Computed values

[r2SCAN on HSE06 geometries] β-Si3N4 (space group P63/m), vanadium (V, which isn't a vacancy) on Si's site, charge -1, spin 1, about Cs symmetry, nucleus: Si with 4 N at 1.67 to 1.75 Å, 3.07 Å from the atom with the most spin, mean of 2 alike (remark: the isotropic part lacks core polarization): ²⁹Si Fermi contact term = -10.6 MHz, ²⁹Si anisotropic HFCC A_aniso (A∥ = A_iso + 2A_aniso) = -0.51 MHz
[HSE06 hybrid DFT] zinc-blende GaP, Au_Ga, charge -1, spin 1/2, about Cs symmetry: integrated spin density summed over all Au sites = 0.23 electrons, integrated spin density summed over all Ga sites = 0.10 electrons, integrated spin density summed over all P sites = 0.67 electrons
[HSE06 hybrid DFT] hafnium oxide (HfO2) (space group Pca21, No. 29), (Va_O + Ti_Hf) complex, charge +1, spin 1/2, on the O site with 4 Hf at a mean 2.18 Å, about C1 symmetry, nucleus: O with 1 Ti at 1.91 Å and 2 Hf at 2.12 to 2.13 Å, 1.91 Å from the atom with the most spin (remark: the electron may be partly the host's own): Np↑ − Np↓ in the atom's PAW sphere = -0.009 electrons
[r2SCAN+rVV10] lone Ru adatom on stepped Hf(0001) at the B step (triangular microfacet) (remark: this method missed its lab check on barriers; the adatom is metastable, as it's lower once it enters or rearranges the surface; the slab's magnetism may be an artefact): Ea for hopping on the upper terrace = 0.193 eV, edge-diffusion activation barrier at the lower step edge (hop mechanism) = 0.152 eV, Ehrlich–Schwoebel barrier for exchange (step-descent saddle energy minus terrace saddle energy) = -0.092 eV
[HSE06 on r2SCAN geometries] amorphous oxide with a metal composition of In:Ga:Zn = 2:1:2, In atom (bonded to 4 O; 3.35 Å from the defect) at interstitial H (charge -1; as a hydroxyl; nearest metals Zn at 2.5 Å, In at 2.7 Å, In at 2.8 Å, In at 3.0 Å and Zn at 3.1 Å) (remark: such values missed their lab check, which had only other elements; a learned potential made the glass; metals trap two of the electrons, and in HSE06 such forms are almost never as stable as charge +1; includes a lasting rearrangement of the glass): ¹¹⁵In quadrupolar coupling constant C_Q = 211 MHz
[r2SCAN meta-GGA] amorphous indium-zinc oxide (2:1 In:Zn), In atom (bonded to 6 O; 2.77 Å from the defect) at interstitial H (charge -1; as a hydroxyl; nearest metals Zn at 2.4 Å, In at 2.8 Å, In at 2.9 Å, In at 3.0 Å and In at 3.1 Å) (remark: not checked against measurements; a learned potential made the glass; metals trap two of the electrons, and in HSE06 such forms are almost never as stable as charge +1; without the cell's charged background, about 0.2 eV higher per unit of positive charge; with the core hole its sign may differ): initial-state In 1s binding energy relative to the average for indium in the defect-free film = 0.01 eV, initial-state chemical shift of the In 1s XPS binding energy from the same atom's defect-free value = 0.28 eV
[ωB97M-V//ωB97X-D3(BJ)] gaseous Mn2(CO)10, name: dimanganese decacarbonyl: cation relaxation energy (E_relaxed − E_neutral geometry) = -0.41 eV
[CCSD(T)//ωB97X-D3(BJ)] oxidative addition Pt(CH3)2(CO)2(g) + HI(g) → PtH(CH3)2I(CO)2(g) (remark: the same calculation in ωB97M-V missed its lab check on activation energies; its basis overbinds saddles with such heavy atoms, so the barrier is probably too low): enthalpy barrier at 298 K with respect to the free reactants on the singlet potential energy surface = 66.3 kJ/mol
[HSE06 ΔSCF on r2SCAN+rVV10 geometries] bare β-Ga2O3(010), C atom (bonded to 3 H and C) of intact adsorbed acetic acid, coverage 0.73 per nm² (remark: its lab check passed, but had no case like this; the surface is metastable, as it has a lower form; at best metastable, as a reacted form is lower; a bond of the surface opens): BE(C 1s) relative to E_vac of the surface prior to adsorption (single-line experimental calibration) = 290.25 eV
[optB88-vdW//rev-vdW-DF2] NiCl2(ads) → NiCl(ads) + Cl(ads) on Ni-terminated δ-Ni2Si(100) (axes b < a < c), I-precovered at 5.7 nm⁻², 1.05 nm² cell (remark: the same calculation in rev-vdW-DF2 missed its lab check on clean surfaces' barriers; the barrier may be too low, as DFT didn't follow the whole path): reverse barrier referenced to the products adsorbed separately = 0.94 eV, energy of the activated complex relative to the reactant in the gas phase = -2.62 eV, difference in gas-referenced transition-state energy between the covered and clean surfaces (covered − clean) = 0.92 eV
[TASK on r2SCAN+rVV10 geometries] shorted parallel-plate capacitor made of (0001)-oriented WZ Al0.86B0.14N and (111)-oriented, tantalum-terminated TaN electrodes, 8 cation planes thick, ordered alloy with zigzag chains of the rarer cation, rock-salt TaN strained to fit the film, single domain (remark: the same calculation in HSE06 missed its lab check; an interface reacted): electron Schottky barrier height with polarization pointing away from the interface = 2.85 eV, n-type SBH (polarization into the interface) = 2.94 eV, hole barrier Φh at the interface with negative bound polarization charge = 3.28 eV, hole Schottky barrier height with polarization pointing toward the interface = 3.19 eV
[HSE06 hybrid DFT] h-BN, Be_B, net spin 1 μB at charge 0 and 0 μB at charge -1 (remark: such energies were too low in their lab check): classical (Franck-Condon) emission energy for radiative electron capture at charge 0 = 4.49 eV, vertical valence-band-to-defect transition energy, initial charge 0 = 1.06 eV
[r2SCAN meta-GGA] MoN (space group Pnma), Ga migration by the vacancy mechanism, on Mo's site, paired with a vacancy of Mo, axes b < c < a (remark: not checked against measurements; the perfect host can distort, which makes this less sure; a structure wasn't relaxed in its final electronic state): impurity–vacancy binding energy (positive if attractive) = 0.70 eV
[r2SCAN meta-GGA] C_O point defect close to the interface of amorphous HfO2 on amorphous InGaZn4O7, 0.2 Å into the amorphous HfO2 from interface 1 (remark: one site in one model; one charge is only metastable; includes a wider rearrangement of the stack; the same calculation in HSE06 missed its lab check): thermodynamic transition level ε(+4/+3) relative to the valence band maximum of amorphous InGaZn4O7 = 2.84 eV, thermodynamic transition level ε(+4/0) relative to the valence band maximum of amorphous InGaZn4O7 = 2.17 eV, thermodynamic transition level ε(+3/+2) relative to the valence band maximum of amorphous InGaZn4O7 = 1.75 eV, thermodynamic transition level ε(+2/+1) relative to the valence band maximum of amorphous InGaZn4O7 = 2.30 eV, thermodynamic transition level ε(+1/0) relative to the valence band maximum of amorphous InGaZn4O7 = 1.78 eV, thermodynamic transition level ε(0/-1) relative to the valence band maximum of amorphous InGaZn4O7 = 3.11 eV
[ωB97M-V/SMD//B3LYP-D4] SiH2(SiH2)5 + HF2⁻ reaction in water (Si-Si cleavage at SiH2-SiH2, ring cluster model of a-Si), 3 further explicit waters, etchant at 1 mol/L, associative path (remark: this method missed its lab check; no saddle was found, so a constrained structure stands in for it): electronic energy of TS2 (Si–Si bond cleavage) relative to separated reactants = 32.9 kJ/mol
[rev-vdW-DF2//r2SCAN+rVV10] fivefold-coordinated site on the α-AlF3 (01-12) surface, ligand transfer F* + Al(C2H5)3 → C2H5* + AlF(C2H5)2, which hands C2H5 to a top Al atom (originally bonded to 5 F), 1.92 nm² cell (remark: not checked against measurements; the product has a lower form): reaction energy from the most stable bound state found to the separated products = 3.06 eV